Computed values

InCr3Re2Se8 (R-3m) was studied in HSE06 hybrid DFT, where its calculated lowest direct bandgap equals 0.11 eV. Within AMSET, without screening, in r2SCAN with spin-orbit coupling, stannite Cu2CdSiTe4 (I-42m) (temperature: 600, carriers: electrons, doping: 19) is found to have an n-type Seebeck coefficient S (10¹⁹ cm⁻³, 600 K, AMSET) of -276 μV K⁻¹. Within the Bethe-Salpeter equation for an X-ray absorption spectrum (on r2SCAN's bands), SiTeS (P2_1/c) is found to have a σ_abs at the first S K-edge XAS peak (BSE) of 0.27 Mb. A (101) slab of VCrC (P2_12_12) was studied in r2SCAN meta-GGA, where its vacuum work function equals 3.5 eV. Within DD-r2SCANH with spin-orbit coupling, corundum-type Mg4Ta2O9 (P-3c1) is found to have a difference between the lowest direct and fundamental band gaps (E_dir − E_g) in DD-r2SCANH of 0.00 eV. Within r2SCAN+U, K6Co2O5 (P4_2/mnm) is found to have a mass density of 2.81 g/cm^3 and an energy relative to competing phases of -9 meV/atom. Within r2SCAN meta-GGA, LiCa3Ga3 (C2/m) is found to have a current spin polarization P (majority minus minority) of 0.00 %, an ω_p,min over all directions of 1.90 eV, a maximum plasma frequency over all directions of 3.16 eV, a ρλ product of 24.2 10⁻¹⁶ Ω m², a ρλ along the best axis of 19.3 10⁻¹⁶ Ω m² and a ρλ along the worst axis of 48.7 10⁻¹⁶ Ω m². Within Boltzmann equation in r2SCAN+U, with Pt's mass set to 51, PtVO4 (I4_1md) (temperature: 300, mass of: Pt, mass: 51.0) (remark: without scattering by spins) is found to have a b-axis lattice thermal conductivity κ_l at room temperature from Boltzmann transport theory in r2SCAN+U, with one element assigned a different mass of 20.83 W/mK and a κ_ph ∥ c (300 K, phonon BTE, r2SCAN+U, mass of one atomic species changed) of 32.97 W/mK. Cu2CdSiTe2S2 (Fmm2) was studied in strained cells' levels (r2SCAN, without spin-orbit coupling), where its electron DP constant equals 3.7 eV. Within HSE06 hybrid DFT, Ba3In4O9 (R32) (wavelength: 589) is found to have a refractive index n at 589 nm from the HSE06 band structure of 2.00 and a HSE06 birefringence at 589 nm of 0.051. Within r2SCAN meta-GGA, Ta4AlC3 MAX phase is found to have a median-to-maximum ratio of the plasma frequencies along the three principal axes of 1, a solar absorptance α_s (flat surface) of 46 %, a daylight transmittance at a film thickness of 10 nm of 14 %, a −ε_1/ε_2 at 633 nm of 0.00, a reflectance R at λ = 633 nm of 56 % and a difference in %R between polarizations (λ = 633 nm) of 8 points. Within r2SCAN+DMFT at 600 K with a fixed double counting, paramagnetic, with an assumed rate for phonons, D03 Fe3Ge is found to have a dc resistivity ρ at T = 600 K (DMFT) of 176 μΩ·cm and a thermoelectric power calculated within DMFT at 600 K of -15.9 μV K⁻¹.